DFT results

Sn2AgNi2Pd (#65), under biaxial strain of +2.4% in the (100) plane by HSE06 (remark: without LO-TO splitting) -> ω_max(Γ) 224 cm-1
Zr3SSe5 (#156), under biaxial strain of +2% in the (0001) plane by r²SCAN+D3(BJ) (remark: without LO-TO splitting) -> ω_max(Γ) 301 cm-1
Cd4Hg2SeTe5 (#156) by PBEsol (remark: without LO-TO splitting) -> ω_max(Γ) 164 cm-1
PbHgS2 (#115), pressure: 2 GPa by PBE0+SOC (remark: without LO-TO splitting) -> ω_max(Γ) 273 cm-1